Formula & Space group & Functional & Result \\
\hline
tetragonal ScKTe2 & P-42_1m & PET-OMAD-S (machine-learned potential) & softest optical mode frequency at q = 0 (negative if unstable) -84.77 cm-1 \\
tetragonal CaRu2GeP & I4mm & PBEsol & single-crystal elastic constant C33 168.8 GPa; single-crystal elastic constant C44 64.48 GPa; Drude ħω_p (rms average over x, y and z) 3.895 eV; in-plane Drude plasma frequency 3.675 eV; c-axis Drude plasma frequency 4.300 eV; orientationally averaged ρλ figure of merit 14.72 10⁻¹⁶ Ω m² \\